First-principles data

We ran ωB97X-D3(BJ) on the gas-phase conversion of TiF4 to TiF3I via protonolysis by HI with release of HF and found that its Ti-F distance (reacting bond in the first reactant) is 1.74 Å, its Ti-F Mayer bond order (reacting bond in the first reactant) is 0.98, its Hirshfeld charge on the Ti in the first reactant is 0.84 e, its H-I distance (reacting bond in the second reactant) is 1.61 Å and its H-I Mayer bond order (reacting bond in the second reactant) is 0.99.

We ran ωB97X-D3(BJ) on the transition state of the gas-phase protolysis TiF4 + (CH3)2NNH2 → Ti(CH3N(CH3)NH)F3 + HF (singlet path) and found that its Ti-F distance (breaking bond) is 2.30 Å, its Ti-F Mayer bond order (breaking bond) is 0.32, its H-N distance (breaking bond) is 1.39 Å, its H-N Mayer bond order (breaking bond) is 0.29, its Ti-N distance (forming bond) is 2.02 Å and its Ti-N Mayer bond order (forming bond) is 1.06.

We ran ωB97X-D3(BJ) on TiF4 + SiCl2 → Ti(SiCl2F)F3 (insertion, gas phase) and found that its Ti-F distance (reacting bond in the first reactant) is 1.74 Å, its Ti-F Mayer bond order (reacting bond in the first reactant) is 0.98 and its Hirshfeld charge on the Ti in the first reactant is 0.84 e.

When the reactant complex (RC) of the protolysis TiF4(g) + N2H4(g) → Ti(NH2NH)F3(g) + HF(g) (spin-zero state) is calculated with ωB97X-D3(BJ), the Ti-F distance (bond that the reaction breaks) is 1.78 Å, the Ti-F Mayer bond order (bond that the reaction breaks) is 0.88, the H-N distance (bond that the reaction breaks) is 1.01 Å, the H-N Mayer bond order (bond that the reaction breaks) is 0.98, the Ti-N distance (bond that the reaction forms) is 2.31 Å and the Ti-N Mayer bond order (bond that the reaction forms) is 0.39.